C6H15N3O7 (space group C2/c)
functional: r²SCAN+rVV10
effective mass of holes in the b direction: 11 m_0

Zr3Cu (space group Imm2)
functional: r2SCAN
ωp: 3.37 eV
Fermi-surface rms average of vF: 3.25 ×10⁵ m/s
interconnect figure of merit ρλ: 14.9 ×10⁻¹⁶ Ω m²
lowest plasma frequency ωp: 2.77 eV
maximum plasma frequency: 3.81 eV
ρλ along the most favorable axis: 12.4 ×10⁻¹⁶ Ω m²

alpha′-aluminum trihydride
functional: r2SCAN
VB1–VB2 splitting: 0.18 eV

C18H20CoN4O6 (space group P-1)
functional: r²SCAN+rVV10
VBM offset between the two spin channels: 0.32 eV
E_CBM(opposite spin) − E_CBM: 0.86 eV

La2LuSe3 (space group P-3m1)
functional: r²SCAN+rVV10
volume-normalised absorption cross-section of a small spherical particle in water over 400–700 nm: 41 μm²/μm³
volume-normalised absorption cross-section of a small spherical particle in water over 700–1350 nm: 12 μm²/μm³

Co2In9 (space group P21/c)
functional: r2SCAN
mean Co Bader volume: 15.3 Å^3
mean In Bader volume: 22.4 Å^3

Co2AuZn3 (space group Cmmm)
functional: r2SCAN
magnetization M: 0.50 μ_B/atom

Hf6RuGa2 (space group P-62m)
functional: r2SCAN
Fermi-level DOS including spin-orbit effects: 0.92 per eV per atom

K2ScInI6 (space group R3)
functional: r²SCAN+rVV10
calculated minimum vertical gap between the valence and conduction bands: 1.99 eV
calculated band gap with SOC: 1.85 eV

AgMnSeF2 (space group P4/mmm)
functional: r2SCAN
Im ε_inter at ħω = 3 eV: 0.65
Im ε_inter at ħω = 5 eV: 4.0

Mg3NiRh2Zn3 (space group P-62m)
functional: r2SCAN
E_form: -0.30 eV per atom

YCo2GeC (space group Cmcm)
functional: r2SCAN
orbital-resolved DOS at EF for Y 4d (eV⁻¹ per Y atom): 0.23
orbital-resolved DOS at EF for Co 3d (eV⁻¹ per Co atom): 0.49
orbital-resolved DOS at EF for Ge 4s (eV⁻¹ per Ge atom): 0.013
orbital-resolved DOS at EF for Ge 4p (eV⁻¹ per Ge atom): 0.12
orbital-resolved DOS at EF for C 2p (eV⁻¹ per C atom): 0.17

BiAuCl6 (space group P-1)
functional: r²SCAN+rVV10
me* (DOS): 5.2 m_0
conduction-band effective DOS at 300 K: 3e+20 cm⁻³
energy difference between the first and second conduction bands: 0.08 eV
effective mass (holes): 7.5 m_0
DOS effective mass m*_DOS (holes): 8.7 m_0
effective DOS Nv (T = 300 K): 6.4e+20 cm⁻³

Ti6CBr12 (space group P-1)
functional: r²SCAN+U+rVV10
Ti 3d orbital occupancy per atom: 2.6
Ti 3d-band center vs. VBM (occupied states): -2.27 eV
C 2p orbital occupancy per atom: 3.5
C 2p-band center vs. VBM (occupied states): -3.21 eV
Br 4p orbital occupancy per atom: 5.4
Br 4p-band center vs. VBM (occupied states): -3.50 eV

Ta2RhIrGe2 (space group Pm)
functional: r2SCAN
calculated Eg: 1.19 eV

Pu3F8 (space group Pm-3m)
functional: r²SCAN+U
ωp: 0.58 eV
Fermi-surface rms average of vF: 0.54 ×10⁵ m/s
interconnect figure of merit ρλ: 82.3 ×10⁻¹⁶ Ω m²
transport spin polarization Pt: 100 %

La2Cu2Sn (space group Cmmm)
functional: r2SCAN
volume-normalised absorption cross-section of a small spherical particle in water over 400–700 nm: 18 μm²/μm³
volume-normalised absorption cross-section of a small spherical particle in water over 700–1350 nm: 7.3 μm²/μm³

Sc6MgSn (space group P4/mmm)
functional: r2SCAN
density of states at the Fermi level: 0.75 per eV per atom

Ba2Ag2Te3 (space group C2/m)
functional: r²SCAN+rVV10 shifted to the HSE06 gap
refractive index for 589 nm light polarised at an angle of 20° to the a-axis: 2.99
RI at 589 nm (along b): 3.15
index of refraction at 589 nm for light polarized 51° from the c-axis: 3.17

beta-Cd2(OH)3Cl
functional: r2SCAN
Cl 3p orbital occupancy per atom: 5.7
Cl 3p-band center vs. VBM (occupied states): -2.02 eV

Cs2CeW3O12 (space group R-3m)
functional: r²SCAN shifted to the HSE06 gap
E_onset (direct absorption, α = 1/μm): 3.79 eV
calculated excess of the optical onset over the energy gap: 0.48 eV
E_onset (direct absorption, α = 10/μm): 4.00 eV
absorption coefficient at 589 nm from direct transitions: 0.00 per μm
maximum theoretical PV efficiency for a 0.5-micrometer-thick absorber (direct absorption only): 0.5 %

SrMg2Ag4 (space group I4/mmm)
functional: r2SCAN
E_form: -0.23 eV per atom

LaPtAuSn2 (space group P21/m)
functional: r2SCAN
mean La Bader volume: 23.6 Å^3
mean Pt Bader volume: 26.7 Å^3
mean Au Bader volume: 25.0 Å^3
mean Sn Bader volume: 20.9 Å^3

Zn2Sn2Sb3P (space group C2)
functional: r²SCAN+rVV10
∂Eg/∂p: 77.8 meV/GPa
calculated band-gap deformation potential dE_g/d ln V: -4.30 eV
calculated V(∂Eg^dir/∂V): -4.30 eV
bulk modulus: 55.3 GPa